Calculated properties

| crystal | case | method | remark | C_Q(¹⁷O) [MHz] | quadrupole asymmetry parameter η |
|---|---|---|---|---|---|
| In-Ga-Zn oxide (amorphous, 1:2:1 metal atomic ratio) | O atom (bonded to 1 In and 3 Ga; to 1 In and 2 Ga without the defect; 2.59 Å from the defect) at an O vacancy with one H 3.9 Å away (charge -1; as H on metal; the missing O was bonded to 1 In and 2 Ga; the metals nearest to the vacant site are In at 1.4 Å, Ga at 1.7 Å, Zn at 2.2 Å, Ga at 2.8 Å and Zn at 3.6 Å) | r²SCAN | such values missed their lab check; a learned potential made the glass; metals trap two of the electrons, and in HSE06 such forms are almost never as stable as charge +1; the sign means little, as η is near 1 | 2.98 | 0.90 |